Computed values

1. cubic yttrium nitride (F-43m, No. 216): r²SCAN D_calc 4.68 g/cm³, cohesive energy per atom 6.12 eV atom⁻¹; vs experiment: YN (Fm-3m): cohesive energy = 1197 kJ/mol (heats of formation); YN (cubic, Fm-3m): density = 5.87 g/cm³
2. rhombohedral CsRbNi15In13Sb4 (R3m, No. 160): r2SCAN+rVV10 weighted surface energy of the Wulff shape 0.32 J/m^2, fraction of the Wulff shape covered by the predominant {hkl} family 81 %, flatness of the Wulff polyhedron 7.82, elongation of the crystal's equilibrium form 1, Wulff shape sphericity Ψ 0.50, E_f of a 5 nm nanoparticle -0.155 eV atom⁻¹
3. orthorhombic CuAsSe2 (Cmc2_1, No. 36): HSE06 computed band gap 0.0 eV
4. cubic aluminum hafnium oxide (Al2Hf2O7) (Fd-3m, No. 227): PBEsol atomic volume 10 Å^3/atom